Calculated properties

Sr2Sb2O7 (Imma), -2.4% biaxial strain in the (001) plane, other dimensions held
functional: RS-DDH
theoretical minimum direct band gap: 5.185 eV